DFT results

Calculations on monoclinic Ag₂Ga₂Te₃Se (No. 5) with r2SCAN+rVV10 yield a largest principal value of the r2SCAN BTE lattice thermal conductivity tensor at 300 K of 1.11 W/(m·K).
Calculations on trigonal Cu₂Zn₂Ga (No. 164) with r²SCAN yield a crystal density of 7.63 g/cm³, an energy relative to competing phases of 34 meV per atom, an energy of cohesion of 2.80 eV/atom and a density of states at the Fermi energy of 0.22 per eV per atom.
With r²SCAN, we obtain for Ge3SiO8 (C2/m) a calculated band gap of 3.2 eV.
With phonons at Γ and the response to a field (r2SCAN), we obtain for cubic K₂Zn₃Sn₂Sb₆ (No. 217) (temperature: 600, bands: hse06, carriers: holes, doping: 19) a static dielectric constant used in AMSET of 26.2 and an effective POP energy of 12 meV.
Calculations on LaYSbTe (R3m) (spin-orbit: if heavy) with the bands' velocities (r2SCAN, with PBEsol's spin-orbit correction) yield a Drude plasma frequency from r2SCAN, SOC-corrected where applicable of 4.05 eV.
With r²SCAN, we obtain for a (1 0 1̄) slab of monoclinic Hf₆CN₅ (No. 12) a γ_surf of 1.7 J m-2.
Calculations on a (101̄7) slab of rhombohedral SrTaN₂ (No. 166) with r²SCAN yield a γ_surf of 0.9 J m-2.
With r²SCAN, we obtain for hexagonal Fe₃GeTe₂ (No. 194) a crystal density of 6.76 g/cm³, an energy relative to competing phases of 33 meV per atom, an energy of cohesion of 3.81 eV/atom and a density of states at the Fermi energy of 0.42 per eV per atom. Experiment gives Fe3GeTe2 (P63/mmc) a density of 7.3 g/cm³ (hexagonal, calculated from X-ray cell).
Calculations on orthorhombic RuAs (No. 62) with r²SCAN yield a maximum local magnetic moment of 0.32 μ_B, a saturation magnetization of 0.00 T, an absolute spin polarisation at the Fermi level of 0.00 % and a lowest energy among non-FM spin configurations, referenced to FM of -13 meV per magnetic atom.
With MPB, on r2SCAN with the gap of HSE06, we obtain for monoclinic SnGe₇B₂₄ (No. 8) a minimum pitch between two waveguides at 1550 nm of 1028 nm.
With Meep, on r2SCAN, we obtain for hexagonal LiIr₂SnSi₂ (No. 194) an image contrast of the mask's dense lines of 97.1 % and a two-pitch best-focus delta of the mask of 5.2 nm.
Calculations on Nd2SbTe5 (Amm2) with optB86b-vdW yield a crystal density of 7.02 g/cm³, an energy relative to competing phases of 52 meV per atom and a density of states at the Fermi energy of 0.43 per eV per atom.
Calculations on tetragonal La₄NdRu₄As₂P₂O₆ (No. 139) with PBEsol yield a room-temperature resistivity of 32 μΩ-cm.
With HSE06, we obtain for monoclinic Hf₃Ti₇O₂₀ (No. 13) a V/N of 11 Å3/atom.
With PBEsol, we obtain for Th3PaC4 (I4/mmm) a crystal density of 11.30 g/cm³, an energy relative to competing phases of 33 meV per atom and a density of states at the Fermi energy of 0.62 per eV per atom.
Calculations on orthorhombic Rb₂NaSbSe₂S₂ (No. 42) with r2SCAN+rVV10 yield a lowest principal piezoelectric d coefficient (E ∥ polar axis) of -26.4 pC/N and a max. thickness-shear k² of 44.2 %.
Calculations on a (2 1 0) slab of orthorhombic AuGa (No. 62) with PBEsol yield a γ_surf of 0.9 J m-2.
With r²SCAN, we obtain for rhombohedral ScTi₂B₆ (No. 166) (spin-orbit: if heavy) a r2SCAN square-wire resistivity ρ (w = 8 nm, T = 300 K, any SOC correction included) of 20.6 μΩ-cm.
Calculations on hexagonal CaAg₅ (No. 191) with r²SCAN yield a total magnetic moment per atom of 0.0 μB/atom.
Calculations on monoclinic Na₃Se₄ (No. 5) with r2SCAN+rVV10 yield a total magnetic moment per atom of 0.0 μB/atom.
With r²SCAN, we obtain for tetragonal TiMo₇ (No. 123) (spin-orbit: if heavy) an electrical resistivity due to phonon scattering at 300 K in the direction of highest conductivity (r²SCAN plus any spin-orbit coupling correction) of 6.46 μΩ-cm, a r2SCAN electrical resistivity anisotropy ratio (max/min, including any SOC correction) of 1.05, a phonon-limited electrical resistivity at 77 K from the Ziman formula of 0.65 μΩ-cm, a relative increase in electron-phonon resistivity with temperature at 300 K in r²SCAN (spin-orbit correction included, if any) of 0.388 % per K, an electron transport relaxation time τ_tr at 300 K (Drude model, r2SCAN, incl. any SOC correction) of 16.3 fs and a Drude plasma frequency from r2SCAN, SOC-corrected where applicable of 6.76 eV.
Calculations on hexagonal BeTe (No. 186) with G0W0 from r2SCAN (with r2SCAN's spin-orbit coupling added) yield a calculated G0W0+SOC direct band gap of 3.97 eV and a calculated ΔE_g (direct minus fundamental, SOC-corrected G0W0) of 0.89 eV.
With vdW-DF3-opt2, we obtain for Pt4TeSe3 (R3m) a V/N of 21 Å3/atom.
With r²SCAN, we obtain for MnFe2 (Fd-3m) an enthalpy of formation of 0.1 eV/atom.